First-principles data

M06-SX predicts that orthorhombic ordered Cd0.5Mg0.5S0.25Te0.25Se0.5 (space group #38) (remark: doubtful: it includes the strain energy of another functional's geometry) has a mixing enthalpy with respect to Amm2 Cd2Mg2SSe3 and Amm2 Cd2Mg2STe3 of 15.39 meV per atom.